Compound & Case & Method & Remark & log10(r$_{net}$ / s⁻¹) per site at 150 °C, competing reactions neglected & log10(r$_{net}$ / s⁻¹) per site at 250 °C, competing reactions neglected & log10(r$_{net}$ / s⁻¹) per site at 350 °C, competing reactions neglected \\
\hline
a-Si$_3$N$_4$ slab terminated by NH$_2$ (4.3 nm⁻²) and NH (4.3 nm⁻²) & reaction N-[C4H8O]* + Ru(EtCp)2 → N-Ru(EtCp)* + [C4H8O]EtCp* (Ru(EtCp)2 = bis(ethylcyclopentadienyl)ruthenium) at a full inhibitor layer of butanal (bound by butanal → C4H8O*; 0.9 per nm²), cell footprint 1.16 nm², gas pressure set to 10 Pa & transition-state theory on r²SCAN+rVV10 & not checked against measurements; a structure isn't fully relaxed; from a constrained structure, not a true saddle; its edge-sharing tetrahedra may be unusually reactive; one patch of a glass that a learned potential made; the final products' energy is unknown; the slab has a lower form; with estimated vibrations & -59.9 & -48.7 & -41.1 \\